First-principles data

At the PET-MAD-S 1.6 (machine-learned potential) level, Na2PdH6 (Fm-3m, no. 225) shows a volume per atom of 10.7 A^3/atom.

According to LDA, Rb2LaYO4 (P2/m) has a volume per atom of 17.4 A^3/atom.

At the r²SCAN level, Zr2Zn2GaSn (P-6m2, no. 187) shows a volume per atom of 18.4 A^3/atom.

According to PBEsol, ordered GaP0.8Sb0.2 (Imm2, no. 44) ((100) biaxial strain, ε = -0.5%) has a volume per atom of 21.4 A^3/atom.

At the r²SCAN level, Sr2BeN2 (I4/mmm, no. 139) shows a volume per atom of 17.3 A^3/atom.

At the r²SCAN level, MgGa2S2Te2 (C2, no. 5) shows a volume per atom of 27.3 A^3/atom.

At the WC level, Zn2PCl2 (C2/m, no. 12) shows a volume per atom of 20.5 A^3/atom.

According to HSEsol, HfZr5Ga3N3 (Cm, no. 8) has a volume per atom of 15.6 A^3/atom.